Crystal	System	Theory	Remark	Result
chlorinated m-HfO₂(1̄11) (2.3 terminal Cl/nm², 6.9 bridging Cl/nm²)	reaction Cl* + MoF6 → F* + MoF5Cl, surface cell area 1.31 nm², p = 10 Pa	transition-state theory on rev-vdW-DF2//r²SCAN+rVV10	this method missed its lab check on sticking probabilities; includes the strain of a crowded layer; the saddle covers only part of the step	Ea(from adsorbed state, 250 °C) in the Arrhenius rate law 0.94 eV; log10 of the first-order rate constant for reaction of the adsorbed species, in s⁻¹, at 250 °C 1.3; common logarithm of the rate coefficient for the reverse process (per second) at 250 °C 0.7; decadic logarithm of the reaction probability per incident molecule at 250 °C -12.6
bare (100) face of TiN	reaction [C8H17O3P]H* + RuO4 → [C8H17O3P]RuO3(OH)* at a full inhibitor layer of octylphosphonic acid (bound by OctPO3H2 → PC8H18O3* + ½ H2; 5.0 per nm²), surface cell area 1.78 nm²	rev-vdW-DF2//r²SCAN+rVV10	not checked against measurements; its electronic state is in doubt	energy change of reaction from isolated reactants to adsorbed products -3.51 eV
methylated a-SiO₂ (SiOCH model, 2.8 Si-CH₃/nm², 1.4 OH/nm²) after the reaction O-H* + WCl₅ → O-WCl₄* + HCl	H2 adsorbed, surface cell area 1.45 nm², p = 10 Pa	transition-state theory on optB88-vdW//r²SCAN+rVV10	not checked against measurements; one patch of a glass that a learned potential made; the reference surface relaxed to a lower form; the slab may have a lower form	log10 of the equilibrium fractional coverage by the intact molecule at 250 °C, ignoring reactions -6.8
clean W(110) surface	reaction Hf(MeCp)2Me(OMe) → C14H19HfO* + H* (by C-H scission; Hf(MeCp)2Me(OMe) = methoxo(methyl)bis(methylcyclopentadienyl)hafnium) at a full inhibitor layer of butanethiol (bound by BuSH → C4H9S* + ½ H2; 6.1 per nm²), surface cell area 1.48 nm², p = 10 Pa	transition-state theory on optB88-vdW//r²SCAN+rVV10	not checked against measurements; from a constrained structure, not a true saddle; with estimated vibrations	Ea(from adsorbed state, 250 °C) in the Arrhenius rate law 7.73 eV; log10 of the first-order rate constant for reaction of the adsorbed species, in s⁻¹, at 250 °C -63.7; decadic logarithm of the reaction probability per incident molecule at 250 °C -76.3